Simulation summary

monoclinic CoMnBO$_5$ [P2$_1$/c, #14] by r²SCAN -> formation enthalpy -1.94 eV atom⁻¹
trigonal Li$_4$NiCuN$_2$ [P$\bar{3}$m1, #164] by r²SCAN -> formation enthalpy -0.36 eV atom⁻¹
trigonal Co$_2$Sn$_2$Ge [P$\bar{3}$m1, #164] by r²SCAN -> formation enthalpy 0.04 eV atom⁻¹
rhombohedral Re$_3$Si [R$\bar{3}$c, #167] by GGA-PBEsol -> formation enthalpy 0.08 eV atom⁻¹; vs lab value: Re3Si (phase not stated): formation enthalpy -12.6 kcal/mol (298 K)
Co3Si5 [P-4n2] by r²SCAN -> formation enthalpy -0.10 eV atom⁻¹
tetragonal CoSc$_2$ZrO$_6$ [I4/mmm, #139] by r2SCAN+U -> formation enthalpy -3.03 eV atom⁻¹
monoclinic Na$_2$WTcO$_6$ [P2$_1$/c, #14] by HSE -> formation enthalpy -1.96 eV atom⁻¹
orthorhombic SrRu$_2$O$_6$ [Pnma, #62] by r²SCAN -> formation enthalpy -1.65 eV atom⁻¹
rhombohedral Cu$_2$Co$_3$O$_5$ [R3m, #160] by r2SCAN+U -> formation enthalpy -1.05 eV atom⁻¹
AlBN2 [Cmc21] by r²SCAN -> formation enthalpy -1.35 eV atom⁻¹
orthorhombic AuRuO$_2$ [Cmc2$_1$, #36] by r²SCAN -> formation enthalpy -0.84 eV atom⁻¹
rhombohedral Mg$_{12}$Bi$_7$Sb [R$\bar{3}$, #148] by r²SCAN -> formation enthalpy -0.31 eV atom⁻¹
Y2BiO5 [P21/c] by r2SCAN+rVV10 -> formation enthalpy -2.90 eV atom⁻¹
monoclinic Pd$_5$Te$_2$ [C2/m, #12] by r²SCAN -> formation enthalpy -0.27 eV atom⁻¹
triclinic Ag$_2$CuPO$_4$ [P$\bar{1}$, #2] by r2SCAN+rVV10 -> formation enthalpy -1.28 eV atom⁻¹
AuAl2TiS5 [Pc] by r2SCAN+rVV10 -> formation enthalpy -1.16 eV atom⁻¹